Simulation summary

Within r²SCAN, a neutral In vacancy defect in InAl$_4$P$_5$ [I$\bar{4}$m2] (supercell size: 50 atoms) is found to have a total spin magnetic moment of the cell of 1 μB and a maximum spin magnetic moment on a single atom of 0.134 μB.

Ti$_5$CuNi$_2$ [I4/mmm] was studied in MACE-MPA-0 (machine-learned potential), where its bulk elastic modulus equals 129 GPa.

Within r2SCAN+rVV10, the neutral O self-interstitial in Rb$_4$IrO$_4$ [I4/m] (supercell size: 36 atoms) (remark: not the ground state) is found to have a total spin magnetic moment of the cell of 12 μB and a maximum spin magnetic moment on a single atom of 1.375 μB.

Within HSE, K2CuAgHf2S6 [Amm2] is found to have an Ag–neighbour distance averaged over the 4 closest atoms of 2.467 Å.

Within LAK, a neutral Ir vacancy defect in IrB$_3$ [P$\bar{6}$m2] (supercell size: 72 atoms) is found to have an electronic density of states near the Fermi level (within about 0.4 eV) of 0.352 states/eV per atom.

Within optPBE-vdW, a (11$\bar{2}$0)-oriented surface of ZrNiCuAl [P$\bar{6}$m2] (8.3 Å slab) is found to have a work function of 4.37 eV.

Within vdW-DF2, a slab model of the (110) surface of VNi$_5$ (~9 Å thick ({311} of the parent cubic lattice)) is found to have a theoretical energy gap of 0.00 eV.

Within AM05, a (100)-oriented surface of Mg$_2$CdZn$_2$Te$_5$ [I$\bar{4}$m2] (6.7 Å slab) (remark: doubtful: it includes the strain energy of another functional's geometry) is found to have a surface energy per unit area of 0.34 J/m^2.

Within MS-B86bl, CaAg$_2$Zn$_2$ [I4/mmm] is found to have an electronic density of states near the Fermi level (within about 0.4 eV) of 0.417 states/eV per atom.

The (010) surface of LaY5As6 [C2/m] (12.3 Å film) was studied in r²SCAN, where its nearest-neighbor distance averaged over all atoms equals 2.854 Å, its separation of the film's two opposite outermost atomic planes equals 10.58 Å and its minimum nearest-neighbour distance equals 2.790 Å.

A neutral As vacancy (next to 3 Os and 6 Zr) in ZrOsAs [P31m] (27-atom cell) was studied in r²SCAN, where its average outward breathing displacement of the defect's nearest neighbours equals -0.160 Å and its greatest distance moved by any host atom equals 0.289 Å.

Within r²SCAN, a neutral Ta vacancy defect (14-fold site) in Ta$_4$Cu$_3$ [P6/mmm] (supercell size: 28 atoms) is found to have an electronic density of states near the Fermi level (within about 0.4 eV) of 0.777 states/eV per atom.

Within MS-B86bl, neutral Ti on the Mo site in Ti$_4$Mo [P$\bar{1}$] (30-site supercell, μ_Ti at the Ti-rich limit) (remark: doubtful: it includes the strain energy of another functional's geometry) is found to have an energy of formation of 0.35 eV.

Zr$_2$SeTe$_3$ [P$\bar{3}$m1] was studied in MS-B86bl, where its electronic density of states near the Fermi level (within about 0.4 eV) equals 0.247 states/eV per atom.

Within rev-vdW-DF2, Si-site Bi in IrPtSi [F$\bar{4}$3m] (1 in every 8 substituted) (remark: doubtful: it includes the strain energy of another functional's geometry) is found to have a substitutional energy of 4.32 eV.

wurtzite InP [P6$_3$mc] was studied in PET-OMat-S+D3(BJ) (machine-learned potential), where its elastic stiffness c44 equals 26.36 GPa, its Poisson's ratio (Voigt–Reuss–Hill average) equals 0.289, its isotropic aggregate V$_P$ equals 4.711 km/s, its polycrystalline transverse sound velocity equals 2.564 km/s and its Debye characteristic temperature from elastic data equals 289.1 K. Experiment gives InP (zincblende, F-43m) a Poisson's ratio of 0.369 (300 K, stress and strain within {111} plane; derived from measured elastic constants, ultrasonic wave velocity), a longitudinal speed of sound of 5.13 km/s (300 K), a transverse speed of sound of 3.1 km/s (300 K) and a Debye temperature of 321 K (0 K).